DFT results

When LiRuSn4 in I4/mcm (r2SCAN structure) is calculated with r²SCAN, the mean Fermi velocity vF is 5.75 ×10⁵ m/s.

We ran r2SCAN + spin-orbit coupling on CaRu2P2 in I4/mmm (r2SCAN structure) and found that its mean Fermi velocity vF is 6.68 ×10⁵ m/s.

We ran LAK on Ni8Bi8SI in P4 (r2SCAN structure) and found that its mean Fermi velocity vF is 3.33 ×10⁵ m/s.

We ran LAK on LuAl in Pbcm (r2SCAN structure, axes c < a < b) and found that its mean Fermi velocity vF is 3.23 ×10⁵ m/s.

When PbZnBa in P6₃/mmc (structure optimized with r2SCAN) is calculated with PBEsol, the mean Fermi velocity vF is 4.11 ×10⁵ m/s.

When Al₁₂Mo in Im-3 (structure optimized with r2SCAN) is calculated with r²SCAN, the mean Fermi velocity vF is 6.25 ×10⁵ m/s.

We ran LAK on covellite CuS in P63/mmc (r2SCAN structure) and found that its mean Fermi velocity vF is 5.10 ×10⁵ m/s.

When TaN in P-62m (r2SCAN structure) is calculated with PBEsol, the mean Fermi velocity vF is 7.37 ×10⁵ m/s.

We ran r²SCAN on AuLa in Pnma (crystal structure from r²SCAN, cell edges b, c, a in order of increasing length) and found that its mean Fermi velocity vF is 3.70 ×10⁵ m/s.

We ran r²SCAN on LaIrSi in P213 (r2SCAN structure) and found that its mean Fermi velocity vF is 4.39 ×10⁵ m/s.

When SnPtLu in P-62m (structure optimized with r2SCAN) is calculated with PBEsol, the mean Fermi velocity vF is 5.28 ×10⁵ m/s.

We ran HSE06 on B2 LuMg in Pm-3m (r2SCAN structure) and found that its mean Fermi velocity vF is 6.61 ×10⁵ m/s.

When Rh₃Ca₄H₁₂ in Im-3m (structure optimized with r2SCAN) is calculated with LAK, the mean Fermi velocity vF is 8.48 ×10⁵ m/s.

When Al₂SrH₂ in P-3m1 (structure optimized with r2SCAN) is calculated with r²SCAN, the mean Fermi velocity vF is 5.37 ×10⁵ m/s.

We ran HSE06 on Pd₅B₂ in C2/c (crystal structure from r²SCAN, cell edges b, c, a in order of increasing length) and found that its mean Fermi velocity vF is 6.68 ×10⁵ m/s.

When NiTe in R-3m (r2SCAN structure) is calculated with HSE06 (remark: without dispersion, so weakly bound layers or chains may lie too far apart), the mean Fermi velocity vF is 6.67 ×10⁵ m/s.

When Sr2Au6Zn3 in R-3c (r2SCAN structure) is calculated with r2SCAN + spin-orbit coupling, the mean Fermi velocity vF is 6.25 ×10⁵ m/s.

We ran r2SCAN + spin-orbit coupling on Mg₄BaGe₃ in P4/mmm (structure optimized with r2SCAN) (remark: its Fermi surface is small, so slight doping could change this greatly) and found that its mean Fermi velocity vF is 3.99 ×10⁵ m/s.

We ran LAK on NiMgGe in Pnma (geometry optimized at the r²SCAN level, axis convention b < a < c) and found that its mean Fermi velocity vF is 6.04 ×10⁵ m/s.

We ran HSE06 on Sn₂Au₂Ba in P4/nmm (structure optimized with r2SCAN) and found that its mean Fermi velocity vF is 8.81 ×10⁵ m/s.

We ran PBEsol on Ga₂Mg₅ in Ibam (r2SCAN-optimized geometry with lattice parameters c < a < b) and found that its mean Fermi velocity vF is 8.22 ×10⁵ m/s.

When D023 ZrAl₃ in I4/mmm (structure optimized with r2SCAN) is calculated with r²SCAN, the mean Fermi velocity vF is 7.78 ×10⁵ m/s.

When Ta₅Sb₄ in I4/m (structure optimized with r2SCAN) is calculated with r²SCAN, the mean Fermi velocity vF is 4.33 ×10⁵ m/s.

When B2 ScRh in Pm-3m (r2SCAN structure) is calculated with PBEsol, the mean Fermi velocity vF is 6.91 ×10⁵ m/s.